Simulation summary

According to r2SCAN+rVV10//rev-vdW-DF2, the reaction CH3C(C)CC(CH)CH3* → CH3C(C)CH* + CH3CC* on Ru(10-11) (remark: not checked against measurements) has a reaction energy (each species adsorbed separately) of -0.58 eV.

According to optB88-vdW//r2SCAN+rVV10, the reaction Mo(CO)6 → Mo(CO)5* + CO* at a full inhibitor layer of butanethiol (bound by BuSH → C4H9S* + ½ H2; 5.9 per nm²) on clean (110) facet of Mo (1.54 nm² periodic slab model) (remark: not checked against measurements; other bonds change too; the inhibitors move aside, over an unknown barrier) has a reaction energy (from the separated reactants to the adsorbed products) of -0.23 eV.